Calculated properties

SrMg₂AuSn [I4mm, #107] by DFT (r2SCAN) → density of states at the Fermi energy including spin-orbit interaction 0.41 per eV per atom